Computed values

## cubic Sc$_3$AlO (Pm$\bar{3}$m, no. 221), (111) facet, O-terminated, with Sc$_3$Al beneath and, on the other side, Sc$_3$Al-terminated, with O beneath
r2SCAN results
mean surface energy: 1.44 J/m²
mean tensile surface stress averaged over directions: 0.5 N/m

## orthorhombic ordered Mg$_{0.75}$Hg$_{0.25}$S (Pmn2$_1$, no. 31), antisite Hg on the S sublattice (Hg$_\text{S}$)
HSE06 results
remark: further charges may be stable
transition level above valence band (+2/0): 2.05 eV
transition level below conduction band (+2/0): 1.17 eV
transition level above valence band (0/-2): 3.18 eV
transition level below conduction band (0/-2): 0.04 eV